Compound & Space group & Case & Theory & Remark & Electric quadrupole interaction constant eQV_zz/h of O-17 [MHz] & Spin density integrated over the atom's Voronoi cell [electrons] \\
\hline
polar orthorhombic hafnium oxide & Pca2$_{1}$ & La–H defect pair (La$_{Hf}$–H$_{i}$), charge -1, spin 1/2, about C1 symmetry, nucleus: O with 1 H at 1.61 Å, 2 Hf at 2.03 to 2.09 Å and 1 La at 2.26 Å, 1.61 Å from the atom with the most spin & r²SCAN on HSE06 geometries & this charge is never the stable one; the electron may be partly the host's own & -3.88 & 0.249 \\